Relaxed structures from a DFT study of these cases, among others:
- the reaction 1/2 F2(g) → F(surface) on initially bare Cu(110), after adsorbing 1.4 F per nm²
- the reaction F(g) → F(surface) on initially bare Cu(110), after adsorbing 1.4 F per nm²
- the reaction HF(g) → F(surface) + 1/2 H2(g) on initially bare Cu(110), after adsorbing 1.4 F per nm²
- the removal of one surface atom as Cu(g) on initially bare Cu(110), after adsorbing 1.4 F per nm²
- the removal of one surface atom as CuF(g) on initially bare Cu(110), after adsorbing 1.4 F per nm²
- the removal of one surface atom as Cu(g) on bare Cu(110)
- the reaction 1/2 F2(g) → F(surface) on initially bare Cu(110), after adsorbing 2.8 F per nm²
- the reaction F(g) → F(surface) on initially bare Cu(110), after adsorbing 2.8 F per nm²

They can include metastable forms and reference structures, such as a clean host or a free molecule. Learned potentials proposed many of the starting structures, and made any amorphous part.

The surface at one coverage (Cu64F), relaxed in r2SCAN+rVV10 with the first 24 atoms held:
65
Lattice="10.07 0 0 0 7.1206 0 0 0 28" pbc="T T F"
Cu 1.259 1.78 2
Cu 3.776 1.78 2
Cu 6.294 1.78 2
Cu 8.811 1.78 2
Cu 1.259 5.34 2
Cu 3.776 5.34 2
Cu 6.294 5.34 2
Cu 8.811 5.34 2
Cu 0 0 3.259
Cu 2.518 0 3.259
Cu 5.035 0 3.259
Cu 7.552 0 3.259
Cu 0 3.56 3.259
Cu 2.518 3.56 3.259
Cu 5.035 3.56 3.259
Cu 7.552 3.56 3.259
Cu 1.259 1.78 4.517
Cu 3.776 1.78 4.517
Cu 6.294 1.78 4.517
Cu 8.811 1.78 4.517
Cu 1.259 5.34 4.517
Cu 3.776 5.34 4.517
Cu 6.294 5.34 4.517
Cu 8.811 5.34 4.517
Cu 0.001 0 5.78
Cu 2.515 0 5.77
Cu 5.037 0 5.77
Cu 7.551 0 5.78
Cu 2.518 3.56 5.767
Cu 5.034 3.56 5.767
Cu 7.554 3.56 5.773
Cu 10.068 3.56 5.773
Cu 1.258 1.777 7.03
Cu 3.775 1.783 7.032
Cu 6.293 1.777 7.03
Cu 8.81 1.77 7.032
Cu 1.258 5.344 7.03
Cu 3.775 5.337 7.032
Cu 6.293 5.344 7.03
Cu 8.81 5.35 7.032
Cu 0.003 0 8.313
Cu 2.52 0 8.267
Cu 5.029 0 8.267
Cu 7.546 0 8.313
Cu 0.002 3.56 8.267
Cu 2.512 3.56 8.266
Cu 5.037 3.56 8.267
Cu 7.547 3.56 8.267
Cu 8.809 1.783 9.549
Cu 8.808 5.338 9.548
Cu 1.255 1.769 9.581
Cu 3.773 1.788 9.573
Cu 6.292 1.769 9.581
Cu 3.774 5.333 9.573
Cu 1.255 5.351 9.58
Cu 6.292 5.351 9.58
Cu 2.527 0 10.707
Cu 5.019 0 10.707
Cu 2.511 3.561 10.711
Cu 5.035 3.56 10.711
Cu 7.548 3.561 10.702
Cu 10.068 3.561 10.702
Cu 7.513 0 10.817
Cu 0.033 7.119 10.816
F 8.809 0.001 12.246

The surface at one coverage (Cu64F2), relaxed in r2SCAN+rVV10 with the first 24 atoms held:
66
Lattice="10.07 0 0 0 7.1206 0 0 0 28" pbc="T T F"
Cu 1.259 1.78 2
Cu 3.776 1.78 2
Cu 6.294 1.78 2
Cu 8.811 1.78 2
Cu 1.259 5.34 2
Cu 3.776 5.34 2
Cu 6.294 5.34 2
Cu 8.811 5.34 2
Cu 0 0 3.259
Cu 2.518 0 3.259
Cu 5.035 0 3.259
Cu 7.552 0 3.259
Cu 0 3.56 3.259
Cu 2.518 3.56 3.259
Cu 5.035 3.56 3.259
Cu 7.552 3.56 3.259
Cu 1.259 1.78 4.517
Cu 3.776 1.78 4.517
Cu 6.294 1.78 4.517
Cu 8.811 1.78 4.517
Cu 1.259 5.34 4.517
Cu 3.776 5.34 4.517
Cu 6.294 5.34 4.517
Cu 8.811 5.34 4.517
Cu 0.001 0 5.775
Cu 2.518 0 5.773
Cu 5.034 0 5.773
Cu 7.551 0 5.775
Cu -0.001 3.56 5.773
Cu 2.516 3.56 5.775
Cu 5.036 3.56 5.775
Cu 7.553 3.56 5.773
Cu 1.258 1.78 7.023
Cu 3.776 1.793 7.027
Cu 6.293 1.78 7.023
Cu 8.81 1.767 7.027
Cu 1.258 5.34 7.023
Cu 3.776 5.327 7.027
Cu 6.293 5.34 7.023
Cu 8.81 5.353 7.027
Cu 0.008 0 8.306
Cu 2.517 0 8.26
Cu 5.033 0 8.26
Cu 7.542 0 8.306
Cu 2.507 3.56 8.306
Cu 5.043 3.56 8.306
Cu 7.552 3.56 8.26
Cu 10.068 3.56 8.26
Cu 3.774 1.785 9.534
Cu 8.809 1.775 9.535
Cu 3.774 5.335 9.534
Cu 8.809 5.346 9.534
Cu 1.256 1.78 9.572
Cu 6.291 1.78 9.572
Cu 1.256 5.34 9.572
Cu 6.291 5.34 9.572
Cu 2.526 0 10.686
Cu 5.02 0 10.686
Cu 7.561 3.56 10.686
Cu 10.055 3.56 10.686
Cu 0.037 0 10.803
Cu 7.509 0 10.804
Cu 2.474 3.56 10.803
Cu 5.072 3.56 10.803
F 8.809 0 12.224
F 3.774 3.56 12.224

The surface at one coverage (Cu64F2), relaxed in r2SCAN+rVV10 with the first 24 atoms held:
66
Lattice="10.07 0 0 0 7.1206 0 0 0 28" pbc="T T F"
Cu 1.259 1.78 2
Cu 3.776 1.78 2
Cu 6.294 1.78 2
Cu 8.811 1.78 2
Cu 1.259 5.34 2
Cu 3.776 5.34 2
Cu 6.294 5.34 2
Cu 8.811 5.34 2
Cu 0 0 3.259
Cu 2.518 0 3.259
Cu 5.035 0 3.259
Cu 7.552 0 3.259
Cu 0 3.56 3.259
Cu 2.518 3.56 3.259
Cu 5.035 3.56 3.259
Cu 7.552 3.56 3.259
Cu 1.259 1.78 4.517
Cu 3.776 1.78 4.517
Cu 6.294 1.78 4.517
Cu 8.811 1.78 4.517
Cu 1.259 5.34 4.517
Cu 3.776 5.34 4.517
Cu 6.294 5.34 4.517
Cu 8.811 5.34 4.517
Cu 0.003 0 5.768
Cu 2.515 0 5.776
Cu 5.038 0 5.782
Cu 7.547 0 5.774
Cu 2.523 3.56 5.774
Cu 5.032 3.56 5.782
Cu 7.555 3.56 5.776
Cu 10.067 3.56 5.768
Cu 1.26 1.773 7.027
Cu 3.777 1.774 7.027
Cu 6.293 1.786 7.027
Cu 8.81 1.787 7.027
Cu 1.26 5.347 7.027
Cu 3.777 5.347 7.027
Cu 6.293 5.334 7.027
Cu 8.81 5.334 7.027
Cu 2.518 0 8.308
Cu 5.035 0 8.308
Cu 7.56 0 8.264
Cu 10.063 0 8.263
Cu 0.007 3.56 8.263
Cu 2.51 3.56 8.264
Cu 5.035 3.56 8.308
Cu 7.552 3.56 8.308
Cu 3.777 1.794 9.543
Cu 6.293 1.766 9.543
Cu 3.777 5.327 9.544
Cu 6.293 5.354 9.543
Cu 1.259 1.762 9.568
Cu 8.811 1.798 9.568
Cu 8.811 5.323 9.568
Cu 1.259 5.358 9.568
Cu 7.568 0 10.69
Cu 10.055 0 10.7
Cu 0.015 3.56 10.7
Cu 2.502 3.56 10.69
Cu 2.481 0 10.808
Cu 5.077 0 10.798
Cu 4.992 3.56 10.798
Cu 7.589 3.56 10.808
F 3.79 0 12.22
F 6.28 3.561 12.22

The surface at one coverage (Cu64F4), relaxed in r2SCAN+rVV10 with the first 24 atoms held:
68
Lattice="10.07 0 0 0 7.1206 0 0 0 28" pbc="T T F"
Cu 1.259 1.78 2
Cu 3.776 1.78 2
Cu 6.294 1.78 2
Cu 8.811 1.78 2
Cu 1.259 5.34 2
Cu 3.776 5.34 2
Cu 6.294 5.34 2
Cu 8.811 5.34 2
Cu 0 0 3.259
Cu 2.518 0 3.259
Cu 5.035 0 3.259
Cu 7.552 0 3.259
Cu 0 3.56 3.259
Cu 2.518 3.56 3.259
Cu 5.035 3.56 3.259
Cu 7.552 3.56 3.259
Cu 1.259 1.78 4.517
Cu 3.776 1.78 4.517
Cu 6.294 1.78 4.517
Cu 8.811 1.78 4.517
Cu 1.259 5.34 4.517
Cu 3.776 5.34 4.517
Cu 6.294 5.34 4.517
Cu 8.811 5.34 4.517
Cu 0 0 5.777
Cu 2.518 0 5.777
Cu 5.035 0 5.777
Cu 7.553 0 5.777
Cu 0 3.56 5.777
Cu 2.518 3.56 5.777
Cu 5.035 3.56 5.777
Cu 7.553 3.56 5.777
Cu 1.259 1.78 7.022
Cu 3.776 1.78 7.012
Cu 6.294 1.78 7.022
Cu 8.811 1.78 7.013
Cu 1.259 5.34 7.022
Cu 3.776 5.34 7.012
Cu 6.294 5.34 7.022
Cu 8.811 5.34 7.013
Cu 2.527 0 8.295
Cu 5.025 0 8.295
Cu 7.562 0 8.295
Cu 10.06 0 8.295
Cu 2.527 3.56 8.295
Cu 5.025 3.56 8.295
Cu 7.562 3.56 8.295
Cu 10.06 3.56 8.295
Cu 1.258 1.78 9.495
Cu 6.293 1.78 9.495
Cu 1.258 5.34 9.495
Cu 6.293 5.34 9.495
Cu 3.776 1.78 9.557
Cu 8.811 1.78 9.557
Cu 3.776 5.34 9.557
Cu 8.811 5.34 9.557
Cu 2.542 0 10.773
Cu 5.009 0 10.773
Cu 7.577 -0.001 10.773
Cu 10.044 0 10.773
Cu 2.542 3.56 10.773
Cu 5.009 3.56 10.773
Cu 7.577 3.56 10.773
Cu 10.044 3.56 10.773
F 1.258 0.003 12.182
F 6.293 0.004 12.182
F 1.258 3.563 12.182
F 6.293 3.565 12.182

The surface at one coverage (Cu64F4), relaxed in r2SCAN+rVV10 with the first 24 atoms held:
68
Lattice="10.07 0 0 0 7.1206 0 0 0 28" pbc="T T F"
Cu 1.259 1.78 2
Cu 3.776 1.78 2
Cu 6.294 1.78 2
Cu 8.811 1.78 2
Cu 1.259 5.34 2
Cu 3.776 5.34 2
Cu 6.294 5.34 2
Cu 8.811 5.34 2
Cu 0 0 3.259
Cu 2.518 0 3.259
Cu 5.035 0 3.259
Cu 7.552 0 3.259
Cu 0 3.56 3.259
Cu 2.518 3.56 3.259
Cu 5.035 3.56 3.259
Cu 7.552 3.56 3.259
Cu 1.259 1.78 4.517
Cu 3.776 1.78 4.517
Cu 6.294 1.78 4.517
Cu 8.811 1.78 4.517
Cu 1.259 5.34 4.517
Cu 3.776 5.34 4.517
Cu 6.294 5.34 4.517
Cu 8.811 5.34 4.517
Cu 0.007 0 5.776
Cu 2.51 0 5.776
Cu 5.042 0 5.776
Cu 7.545 0 5.776
Cu 2.525 3.56 5.776
Cu 5.028 3.56 5.776
Cu 7.56 3.56 5.776
Cu 10.063 3.56 5.776
Cu 1.259 1.781 7.016
Cu 3.776 1.779 7.016
Cu 6.294 1.781 7.016
Cu 8.812 1.779 7.016
Cu 1.259 5.339 7.016
Cu 3.776 5.341 7.016
Cu 6.294 5.339 7.016
Cu 8.812 5.341 7.016
Cu 2.526 0 8.292
Cu 5.027 0 8.292
Cu 7.561 0 8.292
Cu 10.062 0 8.292
Cu 0.008 3.56 8.292
Cu 2.51 3.56 8.292
Cu 5.043 3.56 8.293
Cu 7.545 3.56 8.292
Cu 1.259 1.748 9.518
Cu 6.294 1.748 9.518
Cu 3.777 1.811 9.518
Cu 8.812 1.811 9.518
Cu 3.776 5.308 9.518
Cu 8.812 5.309 9.518
Cu 1.259 5.372 9.518
Cu 6.294 5.372 9.518
Cu 0.027 0 10.767
Cu 2.491 0 10.767
Cu 5.062 -0.001 10.767
Cu 7.526 0 10.767
Cu 2.545 3.559 10.767
Cu 5.008 3.56 10.767
Cu 7.58 3.56 10.767
Cu 10.043 3.559 10.767
F 3.776 0.002 12.175
F 1.259 3.564 12.175
F 6.294 3.557 12.175
F 8.811 7.117 12.175

The surface at one coverage (Cu64F6), relaxed in r2SCAN+rVV10 with the first 24 atoms held:
70
Lattice="10.07 0 0 0 7.1206 0 0 0 28" pbc="T T F"
Cu 1.259 1.78 2
Cu 3.776 1.78 2
Cu 6.294 1.78 2
Cu 8.811 1.78 2
Cu 1.259 5.34 2
Cu 3.776 5.34 2
Cu 6.294 5.34 2
Cu 8.811 5.34 2
Cu 0 0 3.259
Cu 2.518 0 3.259
Cu 5.035 0 3.259
Cu 7.552 0 3.259
Cu 0 3.56 3.259
Cu 2.518 3.56 3.259
Cu 5.035 3.56 3.259
Cu 7.552 3.56 3.259
Cu 1.259 1.78 4.517
Cu 3.776 1.78 4.517
Cu 6.294 1.78 4.517
Cu 8.811 1.78 4.517
Cu 1.259 5.34 4.517
Cu 3.776 5.34 4.517
Cu 6.294 5.34 4.517
Cu 8.811 5.34 4.517
Cu 2.515 0 5.776
Cu 5.038 0 5.776
Cu 7.557 -0.001 5.779
Cu 10.066 -0.001 5.779
Cu 2.515 3.56 5.776
Cu 5.038 3.56 5.776
Cu 7.557 3.56 5.779
Cu 10.066 3.56 5.779
Cu 1.255 1.776 7.015
Cu 3.777 1.784 7.004
Cu 6.298 1.776 7.015
Cu 8.812 1.78 7.036
Cu 1.256 5.337 7.016
Cu 3.777 5.345 7.004
Cu 6.298 5.337 7.016
Cu 8.812 5.34 7.038
Cu 2.522 0 8.283
Cu 5.032 0 8.283
Cu 2.522 3.562 8.284
Cu 5.032 3.562 8.284
Cu 7.563 3.559 8.31
Cu 10.061 3.559 8.31
Cu 7.563 7.118 8.31
Cu 10.06 7.118 8.31
Cu 1.262 1.782 9.494
Cu 3.777 1.765 9.521
Cu 6.292 1.782 9.494
Cu 1.26 5.343 9.497
Cu 3.777 5.327 9.522
Cu 6.294 5.343 9.497
Cu 8.812 1.794 9.557
Cu 8.812 5.353 9.564
Cu 2.566 3.558 10.744
Cu 4.988 3.558 10.744
Cu 2.566 7.119 10.745
Cu 4.988 7.119 10.745
Cu 0.07 3.533 10.827
Cu 7.484 3.533 10.827
Cu 0.065 7.103 10.825
Cu 7.489 7.103 10.825
F 8.812 1.314 11.65
F 8.812 4.851 11.651
F 1.419 3.28 12.195
F 6.135 3.279 12.195
F 1.41 6.843 12.192
F 6.144 6.841 12.192

The surface at one coverage (Cu64F8), relaxed in r2SCAN+rVV10 with the first 24 atoms held:
72
Lattice="10.07 0 0 0 7.1206 0 0 0 28" pbc="T T F"
Cu 1.259 1.78 2
Cu 3.776 1.78 2
Cu 6.294 1.78 2
Cu 8.811 1.78 2
Cu 1.259 5.34 2
Cu 3.776 5.34 2
Cu 6.294 5.34 2
Cu 8.811 5.34 2
Cu 0 0 3.259
Cu 2.518 0 3.259
Cu 5.035 0 3.259
Cu 7.552 0 3.259
Cu 0 3.56 3.259
Cu 2.518 3.56 3.259
Cu 5.035 3.56 3.259
Cu 7.552 3.56 3.259
Cu 1.259 1.78 4.517
Cu 3.776 1.78 4.517
Cu 6.294 1.78 4.517
Cu 8.811 1.78 4.517
Cu 1.259 5.34 4.517
Cu 3.776 5.34 4.517
Cu 6.294 5.34 4.517
Cu 8.811 5.34 4.517
Cu 0.002 0.006 5.778
Cu 2.515 0.006 5.757
Cu 5.037 0.006 5.757
Cu 7.551 0.006 5.778
Cu 0.001 3.557 5.78
Cu 2.519 3.553 5.777
Cu 5.034 3.553 5.777
Cu 7.551 3.557 5.78
Cu 1.256 1.783 7.043
Cu 3.776 1.78 7.044
Cu 6.297 1.783 7.043
Cu 8.811 1.789 7.031
Cu 1.262 5.332 7.03
Cu 3.776 5.341 6.998
Cu 6.291 5.332 7.03
Cu 8.811 5.349 6.988
Cu 0.005 0.034 8.3
Cu 2.517 0.021 8.262
Cu 5.035 0.021 8.262
Cu 7.547 0.034 8.3
Cu 2.518 3.517 8.311
Cu 5.034 3.517 8.311
Cu 7.554 3.539 8.312
Cu 10.068 3.539 8.313
Cu 3.776 5.346 9.413
Cu 8.811 5.353 9.421
Cu 1.305 5.381 9.469
Cu 6.248 5.381 9.469
Cu 1.255 1.742 9.59
Cu 3.776 1.727 9.585
Cu 6.298 1.742 9.59
Cu 8.811 1.767 9.643
Cu 2.58 3.653 10.773
Cu 4.973 3.654 10.774
Cu 7.594 3.724 10.785
Cu 10.029 3.724 10.786
Cu 7.557 7.037 10.79
Cu 10.065 7.037 10.79
F 3.775 0.706 11.293
F 1.308 2.372 11.626
F 6.243 2.372 11.626
F 1.08 5.506 11.559
F 6.472 5.502 11.558
Cu 3.774 6.068 11.724
Cu 8.81 1.77 12.31
F 3.775 4.336 12.364
F 8.812 3.599 12.486
F 8.809 7.074 12.485

The surface at one coverage (Cu64F12, net moment 0.9 μB), relaxed in r2SCAN+rVV10 with the first 24 atoms held:
76
Lattice="10.07 0 0 0 7.1206 0 0 0 28" pbc="T T F"
Cu 1.259 1.78 2
Cu 3.776 1.78 2
Cu 6.294 1.78 2
Cu 8.811 1.78 2
Cu 1.259 5.34 2
Cu 3.776 5.34 2
Cu 6.294 5.34 2
Cu 8.811 5.34 2
Cu 0 0 3.259
Cu 2.518 0 3.259
Cu 5.035 0 3.259
Cu 7.552 0 3.259
Cu 0 3.56 3.259
Cu 2.518 3.56 3.259
Cu 5.035 3.56 3.259
Cu 7.552 3.56 3.259
Cu 1.259 1.78 4.517
Cu 3.776 1.78 4.517
Cu 6.294 1.78 4.517
Cu 8.811 1.78 4.517
Cu 1.259 5.34 4.517
Cu 3.776 5.34 4.517
Cu 6.294 5.34 4.517
Cu 8.811 5.34 4.517
Cu 5.039 0.003 5.758
Cu 7.564 0.001 5.774
Cu 2.506 3.56 5.777
Cu 5.04 3.556 5.765
Cu 7.567 3.562 5.758
Cu 10.062 3.566 5.769
Cu 2.509 7.119 5.775
Cu 10.062 7.114 5.791
Cu 1.246 1.767 7.034
Cu 3.771 1.775 6.993
Cu 6.306 1.769 7.03
Cu 3.772 5.335 6.978
Cu 6.303 5.354 7.009
Cu 8.818 1.769 7.082
Cu 1.252 5.363 7.061
Cu 8.815 5.359 7.114
Cu 7.544 3.562 8.243
Cu 2.517 0.007 8.302
Cu 5.035 0.003 8.251
Cu 7.584 0.007 8.336
Cu 2.511 3.541 8.292
Cu 5.029 3.538 8.264
Cu 0.016 3.575 8.263
Cu 10.042 0.011 8.409
Cu 3.744 5.312 9.431
Cu 6.311 5.315 9.423
Cu 1.264 1.783 9.51
Cu 3.775 1.782 9.529
Cu 6.305 1.811 9.495
Cu 1.23 5.318 9.528
Cu 8.822 1.92 9.594
Cu 8.799 5.206 9.664
Cu 5.006 3.624 10.726
Cu 4.953 7.008 10.685
Cu 2.538 3.545 10.836
Cu 2.505 7.099 10.791
F 8.696 3.447 11.028
F 6.548 1.06 11.333
F 8.95 6.399 11.344
F 6.089 5.343 11.422
Cu 0.073 0.79 11.457
F 1.696 5.31 11.515
F 1.289 2.192 11.749
F 3.85 0.353 12.357
F 4.211 3.015 12.403
Cu 7.553 6.679 12.672
F 8.636 1.37 12.824
Cu 7.936 3.155 12.795
Cu 5.137 1.536 13.183
F 7.951 4.933 13.349
F 6.128 0.04 13.775
F 6.445 2.697 13.853

The surface at one coverage (Cu64F12, net moment 0.9 μB), relaxed in r2SCAN+rVV10 with the first 24 atoms held:
76
Lattice="10.07 0 0 0 7.1206 0 0 0 28" pbc="T T F"
Cu 1.259 1.78 2
Cu 3.776 1.78 2
Cu 6.294 1.78 2
Cu 8.811 1.78 2
Cu 1.259 5.34 2
Cu 3.776 5.34 2
Cu 6.294 5.34 2
Cu 8.811 5.34 2
Cu 0 0 3.259
Cu 2.518 0 3.259
Cu 5.035 0 3.259
Cu 7.552 0 3.259
Cu 0 3.56 3.259
Cu 2.518 3.56 3.259
Cu 5.035 3.56 3.259
Cu 7.552 3.56 3.259
Cu 1.259 1.78 4.517
Cu 3.776 1.78 4.517
Cu 6.294 1.78 4.517
Cu 8.811 1.78 4.517
Cu 1.259 5.34 4.517
Cu 3.776 5.34 4.517
Cu 6.294 5.34 4.517
Cu 8.811 5.34 4.517
Cu 2.515 0.006 5.752
Cu 10.064 0.002 5.752
Cu 2.52 3.557 5.769
Cu 5.04 3.564 5.781
Cu 7.553 3.567 5.785
Cu 10.064 3.56 5.768
Cu 5.044 7.117 5.783
Cu 7.551 7.108 5.793
Cu 1.252 1.787 7.04
Cu 3.787 1.778 7.014
Cu 6.3 1.78 7.018
Cu 8.802 1.779 7.03
Cu 1.253 5.336 7.022
Cu 3.778 5.336 7.004
Cu 6.295 5.332 7.054
Cu 8.809 5.323 7.07
Cu 2.526 7.108 8.223
Cu 10.062 7.101 8.236
Cu 2.498 3.561 8.286
Cu 5.051 3.566 8.303
Cu 7.556 3.571 8.347
Cu 10.066 3.56 8.314
Cu 5.046 7.112 8.317
Cu 7.545 7.098 8.332
Cu 1.269 1.787 9.526
Cu 3.784 1.846 9.488
Cu 6.276 1.793 9.523
Cu 8.799 1.781 9.484
Cu 3.795 5.325 9.469
Cu 1.256 5.37 9.456
Cu 8.821 5.333 9.58
Cu 6.29 5.373 9.64
F 2.618 0.604 10.681
Cu 4.944 0.041 10.792
Cu 4.985 3.5 10.821
Cu 2.512 3.623 10.764
Cu 7.415 0.147 10.868
F 0.004 1.167 10.91
Cu 7.653 3.423 10.875
F 1.335 5.121 11.432
F 8.876 6.026 11.481
F 6.274 4.658 11.735
F 9.177 3.601 12.129
F 7.614 1.58 12.236
F 3.614 2.914 12.289
F 4.485 0.384 12.586
Cu 0.376 6.284 12.577
Cu 2.822 1.24 12.878
Cu 9.425 1.936 12.891
F 1.235 2.232 13.163
F 1.987 6.759 13.405
F 9.474 0.267 13.718

The surface at one coverage (Cu64F16, net moment 1.2 μB), relaxed in r2SCAN+rVV10 with the first 24 atoms held:
80
Lattice="10.07 0 0 0 7.1206 0 0 0 28" pbc="T T F"
Cu 1.259 1.78 2
Cu 3.776 1.78 2
Cu 6.294 1.78 2
Cu 8.811 1.78 2
Cu 1.259 5.34 2
Cu 3.776 5.34 2
Cu 6.294 5.34 2
Cu 8.811 5.34 2
Cu 0 0 3.259
Cu 2.518 0 3.259
Cu 5.035 0 3.259
Cu 7.552 0 3.259
Cu 0 3.56 3.259
Cu 2.518 3.56 3.259
Cu 5.035 3.56 3.259
Cu 7.552 3.56 3.259
Cu 1.259 1.78 4.517
Cu 3.776 1.78 4.517
Cu 6.294 1.78 4.517
Cu 8.811 1.78 4.517
Cu 1.259 5.34 4.517
Cu 3.776 5.34 4.517
Cu 6.294 5.34 4.517
Cu 8.811 5.34 4.517
Cu 5.035 0.016 5.785
Cu 5.035 3.548 5.758
Cu 0 3.576 5.785
Cu 2.514 3.559 5.763
Cu 7.556 3.559 5.763
Cu 0 7.108 5.758
Cu 2.521 7.119 5.763
Cu 7.549 7.119 5.763
Cu 1.252 1.787 7.02
Cu 8.818 1.787 7.02
Cu 3.783 5.347 7.02
Cu 6.287 5.347 7.02
Cu 3.77 1.783 7.068
Cu 6.3 1.782 7.068
Cu 1.265 5.343 7.068
Cu 8.805 5.343 7.068
Cu 2.516 0.014 8.276
Cu 5.035 0.025 8.347
Cu 7.554 0.014 8.276
Cu 0 3.585 8.347
Cu 2.519 3.574 8.276
Cu 5.035 3.555 8.262
Cu 7.551 3.574 8.276
Cu 0 7.115 8.262
Cu 1.241 1.779 9.449
Cu 8.829 1.779 9.449
Cu 3.794 5.339 9.449
Cu 6.276 5.339 9.449
Cu 3.775 1.75 9.595
Cu 6.295 1.75 9.595
Cu 1.26 5.31 9.595
Cu 8.81 5.31 9.595
Cu 0 3.333 10.906
Cu 5.035 6.893 10.906
F 5.035 2.551 11.02
F 0 6.111 11.02
F 2.319 1.994 11.152
F 7.751 1.994 11.152
F 2.716 5.555 11.152
F 7.354 5.555 11.152
F 0 1.401 12.306
F 5.035 4.961 12.306
Cu 1.823 0.725 12.476
Cu 8.247 0.725 12.476
Cu 3.212 4.285 12.476
Cu 6.859 4.285 12.476
F 3.762 0.404 12.595
F 6.309 0.404 12.595
F 1.274 3.964 12.595
F 8.797 3.964 12.595
Cu 5.035 1.733 13.122
Cu 0 5.293 13.122
F 3.651 2.89 13.653
F 6.419 2.89 13.653
F 1.384 6.45 13.653
F 8.686 6.45 13.653

The surface at one coverage (Cu64F16), relaxed in r2SCAN+rVV10 with the first 24 atoms held:
80
Lattice="10.07 0 0 0 7.1206 0 0 0 28" pbc="T T F"
Cu 1.259 1.78 2
Cu 3.776 1.78 2
Cu 6.294 1.78 2
Cu 8.811 1.78 2
Cu 1.259 5.34 2
Cu 3.776 5.34 2
Cu 6.294 5.34 2
Cu 8.811 5.34 2
Cu 0 0 3.259
Cu 2.518 0 3.259
Cu 5.035 0 3.259
Cu 7.552 0 3.259
Cu 0 3.56 3.259
Cu 2.518 3.56 3.259
Cu 5.035 3.56 3.259
Cu 7.552 3.56 3.259
Cu 1.259 1.78 4.517
Cu 3.776 1.78 4.517
Cu 6.294 1.78 4.517
Cu 8.811 1.78 4.517
Cu 1.259 5.34 4.517
Cu 3.776 5.34 4.517
Cu 6.294 5.34 4.517
Cu 8.811 5.34 4.517
Cu 2.517 0.003 5.764
Cu 7.552 0.003 5.764
Cu 0 3.558 5.774
Cu 2.518 3.563 5.774
Cu 5.035 3.558 5.774
Cu 7.553 3.563 5.774
Cu 0 7.117 5.764
Cu 5.035 7.117 5.764
Cu 3.781 1.799 7.008
Cu 8.816 1.799 7.008
Cu 1.263 5.322 7.008
Cu 6.298 5.322 7.008
Cu 1.25 1.804 7.072
Cu 6.285 1.804 7.072
Cu 3.767 5.317 7.072
Cu 8.802 5.317 7.072
Cu 2.516 0.025 8.208
Cu 7.551 0.025 8.208
Cu 5.033 7.095 8.208
Cu 10.068 7.095 8.208
Cu 2.53 3.539 8.335
Cu 7.565 3.539 8.335
Cu 0.012 3.582 8.335
Cu 5.047 3.582 8.335
Cu 3.784 1.84 9.475
Cu 8.819 1.84 9.475
Cu 1.267 5.28 9.476
Cu 6.302 5.28 9.476
Cu 1.297 1.745 9.63
Cu 6.332 1.745 9.63
Cu 3.814 5.376 9.631
Cu 8.849 5.376 9.631
F 4.763 0.375 10.355
F 9.798 0.375 10.355
F 2.246 6.745 10.355
F 7.281 6.745 10.355
Cu 2.625 3.446 10.85
Cu 7.66 3.446 10.85
Cu 0.107 3.674 10.85
Cu 5.142 3.674 10.85
F 1.474 1.801 11.741
F 6.509 1.801 11.741
F 3.991 5.32 11.741
F 9.026 5.32 11.741
F 4.07 2.607 12.155
F 9.105 2.607 12.155
F 1.552 4.513 12.155
F 6.587 4.513 12.155
Cu 5.029 1.042 12.669
Cu 10.064 1.042 12.669
Cu 2.511 6.079 12.669
Cu 7.546 6.079 12.669
F 3.494 0.337 13.424
F 8.529 0.337 13.424
F 0.977 6.783 13.424
F 6.012 6.783 13.424
